{"formula": "amorphous InGaZnO4 quenched at 3 K/ps", "case": "O atom (bonded to 2 Ga and 1 Zn at 1.84 to 1.98 Å), quenched, defect-free, sample ID 3", "xc": "DFT (r2SCAN)", "remark": "such values missed their lab check; a learned potential made the glass", "quadrupole coupling C_Q of ¹⁷O [MHz]": 4.70, "field-gradient asymmetry η": 0.70}